At the rSCAN level, PtV (Pm-3m) (on the lattice of VRu) (remark: doubtful) shows an electronic DOS in a window of about ±0.2 eV centered on the Fermi energy of 1.285 states/eV per atom, an average vF of 3.507 10⁵ m/s and a spin polarization near the Fermi level of 42.35 %.
At the r²SCAN level, AlCuTe2 (R3m) shows a lattice parameter a of 4.284 Å, a c-axis lattice parameter of 20.80 Å, a calculated density of 5.212 g/cm^3, an average nearest-neighbor distance ⟨dNN⟩ of 2.570 Å, a shortest Cu nearest-neighbour distance of 2.538 Å and a first-shell Cu bond distance (max.) of 2.673 Å. As measured, AlCuTe2 (chalcopyrite, I-42d) has a density of 5.5 g/cm³.